Simulation summary

compound  space group  system  method  remark  result  lab value
NiCu2  I4/mmm  -  EAM (force field)  -  volume 12 Å³ per atom  -
InBSH4  #216  -  DFT-PBE  -  volume 10 Å³ per atom  -
gallium(III) phosphide  -  -  WC  doubtful  electron effective mass 0.09 electron masses  electron mass = 0.35 m_e (zincblende, X minimum)
Ge2Sc2SeTe4  Cm  -  MACE-MPA-0 (machine-learned potential)  without LO-TO splitting  highest zone-center phonon 176 cm⁻¹  -
hcp Cd  P63/mmc  at 4 GPa  SCAN  -  density of states within about 0.2 eV of the Fermi level 0.185 states/eV per atom; mean Fermi velocity 15.04 10⁵ m/s  -
Si3H  #164  (0001)-plane biaxial strain: -2%  PBEsol0  -  calculated smallest direct gap 3.173 eV  -
ZrSiC2  #156  ordered P3m1 structure with 25% unlike-atom pairs  DFT-PBEsol  -  energy relative to the P63mc order -63.70 meV/atom  -
NbTaO5  #6  under uniaxial strain of -2.25% in the [100] direction  GLLB-SC  doubtful  hole mass (harmonic mean over directions) 2.612 m_e  -
ZnScInO4  #160  +3% strain along [1-100], no Poisson relaxation  DFT-PBEsol  -  electron effective mass 0.25 electron masses  -
carbon  -  two-dimensional (2D) nanosheet, uniaxially strained in-plane by +1%, normal to a shortest lattice vector  AIREBO (force field)  -  lowest optical phonon at the zone centre (negative if imaginary) 514.9 cm⁻¹  -
Zn2SeTe  R3m  -  PET-OMat-S (machine-learned potential)  -  shear modulus (Hill average) 23.06 GPa; Young's modulus (Hill average) 59.56 GPa; elastic constant C11 83.88 GPa; elastic constant C12 31.47 GPa; elastic constant C13 26.76 GPa; elastic constant C33 90.16 GPa  -
Mo2SSe3  -  sheet  DFT-PBE  doubtful  electron affinity 3.7 eV  -
ordered HgS0.5Te0.5  #115  (001)-plane biaxial strain: +0.5%  DFT-r2SCAN  -  strain normal to the (001) plane -0.737 %  -
ordered Sn0.5Si0.5O2  #14  (001)-plane biaxial strain: +1.2%  GLLB-SC  -  electron effective mass 0.35 electron masses  -
BaSrRu2O6  Amm2  -  MACE-MPA-0 (machine-learned potential)  -  volume 13 Å³ per atom  -
HgZnSSe  R3m  -3.6% uniaxial strain along [0001]  PET-OMAD-S (machine-learned potential)  -  volume 23 Å³ per atom  -